Hg2 S1 Te1 (No. 160) by r²SCAN → formation energy -0.1 eV/atom
Cu1 Ni3 Sn3 (No. 8) by HSE06 → formation energy -0.1 eV/atom
Mn3 P4 (No. 71) by PBEsol → formation energy 0.0 eV/atom
Cu2 Mg1 S1 Se3 Si1 (No. 8) by MS2 (remark: doubtful: it includes the strain energy of another functional's geometry) → formation energy -0.6 eV/atom
Co1 Fe5 (No. 10) by r²SCAN (remark: doubtful: it includes the strain energy of another functional's geometry) → formation energy -0.1 eV/atom
Pt5 Si1 Zn1 (No. 123) by PET-OMat-S (machine-learned potential) → formation energy -0.5 eV/atom
Ce1 Pb1 Zn1 (No. 194) by PBEsol → formation energy -0.3 eV/atom
HfMn2AsP (P4/mmm) by PBEsol → formation energy -0.6 eV/atom
Sb3 Te4 (No. 176) by HSE06 → formation energy 0.1 eV/atom
Bi2 Hf6 Sn1 (No. 190) by PET-MAD-S 1.6 (machine-learned potential) → formation energy -0.2 eV/atom
C16H16N2Se4 (No. 2) by r2SCAN+D3(BJ) → formation energy 0.0 eV/atom
Co3 Pd2 Ru2 (No. 12) by r²SCAN (remark: doubtful: it includes the strain energy of another functional's geometry) → formation energy 0.2 eV/atom
Al2TaNbO8 (P-1) by PBEsol → formation energy -3.0 eV/atom
Bi1 Cs4 O5 Sb1 (No. 8) by MACE-MPA-0+D3(BJ) (machine-learned potential) → formation energy -1.6 eV/atom
C4 Mo1 V5 (No. 83) by PBEsol → formation energy -0.4 eV/atom
Al1 Co2 Hf2 In1 Ir2 (No. 115) by PET-OMat-S (machine-learned potential) → formation energy -0.6 eV/atom
La1 Li1 O2 (No. 166) by WC → formation energy -2.7 eV/atom
Ge1 P4 Sn1 Sr2 (No. 82) by MACE-MPA-0 (machine-learned potential) → formation energy -0.5 eV/atom
Bi2 La1 (No. 63) by SG4 (remark: doubtful: it includes the strain energy of another functional's geometry) → formation energy -0.8 eV/atom
Co1 Mn3 Si4 Y2 (No. 115) by SevenNet-l3i5 (machine-learned potential) → formation energy -0.7 eV/atom
Cd1 Pb2 S4 Sn1 (No. 166) by HSE06 → formation energy -0.5 eV/atom
Cd3 Pb1 Te4 (No. 215) by PBEsol+D3(BJ) → formation energy -0.2 eV/atom
La3GeS2 (C2/c) by HSE06 (remark: doubtful: it includes the strain energy of another functional's geometry) → formation energy -1.9 eV/atom
Ag2 Co4 Ta1 Ti1 (No. 115) by LDA → formation energy 0.0 eV/atom